First-principles data

Ag2HgGeS2Se2(110) (space group Fmm2), 11.5 Å thick by DFT-HSE06 -> calculated band-gap energy 1.64 eV